First-principles data

Crystal  Case  Method  Result
gas-phase proton-transfer reaction Ga(C2H5)I2 + HI → GaI3 + C2H6  -  ωB97X-D3(BJ)  internuclear separation of the reacting Ga–C bond in the first reactant 1.95 Å; Ga-C Mayer BO (reacting bond, reactant 1) 1.04; q_Hirshfeld(Ga) in the first reactant 0.39 e; length of the reacting H–I bond in the second reactant 1.61 Å; Mayer bond order in reactant 2 of the H–I bond involved in the reaction 0.99
the reactant complex of the gas-phase protolysis Ga(CH3O)(CH3)2 + CH3OH → Ga(CH3O)2(CH3) + CH4  singlet  ωB97X-D3(BJ)  distance between the Ga and C atoms whose bond is broken in the reaction 1.97 Å; Ga-C Mayer bond order (bond broken by the reaction) 1.05; distance between the H and O atoms whose bond is broken in the reaction 0.98 Å; H-O Mayer bond order (bond broken by the reaction) 0.89; d(Ga–O) for the bond formed by the reaction 2.16 Å; Mayer bond index of the Ga-O bond that the reaction creates 0.33